Computed values

Ga3AlNAs3 (Cm) by PBE → crystal density 4.890 g cm⁻³, mean nearest-neighbour distance 2.215 Å, cell length a 12.69 Å, lattice constant b 3.878 Å, cell length c 6.676 Å, β angle of the conventional unit cell 100.8 deg
WNbS3Te (P3m1) by PBE+D3(BJ) → crystal density 7.201 g cm⁻³, mean nearest-neighbour distance 2.500 Å, cell length a 3.231 Å, cell length c 12.77 Å, mean Nb-site bond distance (CN = 6) 2.652 Å
InSc$_4$AlSb$_6$ (indium scandium aluminum antimonide) (Cm) by PBE → crystal density 4.123 g cm⁻³, mean nearest-neighbour distance 2.807 Å, cell length a 15.54 Å, lattice constant b 4.596 Å, cell length c 13.15 Å, β angle of the conventional unit cell 115.6 deg
ZrTaNb$_2$N$_4$ (zirconium tantalum niobium nitride) (P3m1) by r2SCAN → crystal density 9.555 g cm⁻³, mean nearest-neighbour distance 2.230 Å, cell length a 2.985 Å, cell length c 11.57 Å, mean Zr-site bond distance (CN = 6) 2.313 Å
LaH$_2$ (lanthanum hydride) (P4$_2$/mnm) by PBEsol → crystal density 4.915 g cm⁻³, mean nearest-neighbour distance 2.235 Å, cell length a 4.805 Å, cell length c 4.125 Å, min. NN distance for La 2.296 Å; vs experimental value: LaH2 (fcc, Fm-3m): density = 5.14 g/cm³
TiVCSn (P3m1) by PBE → crystal density 5.493 g cm⁻³, mean nearest-neighbour distance 2.138 Å, cell length a 3.240 Å, cell length c 7.631 Å, mean Ti-site bond distance (CN = 3) 1.982 Å
HgI (mercury iodide) (Pm$\bar{3}$m) by r2SCAN+D3(BJ) → crystal density 8.971 g cm⁻³, mean nearest-neighbour distance 3.402 Å, cell length a 3.928 Å, min. NN distance for Hg 3.402 Å; vs experimental value: HgI (tetragonal, I4/mmm): density = 7.7 g/cm³ (298 K)
Pt-Au compound PtAu (P$\bar{6}$m2) by PBEsol → crystal density 20.33 g cm⁻³, mean nearest-neighbour distance 2.778 Å, cell length a 2.778 Å, cell length c 4.790 Å, min. NN distance for Au 2.778 Å